When K1 O3 Tl5 in No. 157 is calculated with DFT-HSE06, the assured Fermi surface complexity factor for electrons from HSE06 is 1.1, the assured electron DOS mass m_de calculated with the HSE06 hybrid functional is 0.25 mₑ, the minimum direct CB1–CB2 splitting near the CBM (HSE06, up to 5 eV) is 0.78 eV and the average effective mass of the heavier carrier (HSE06) is 0.67 mₑ.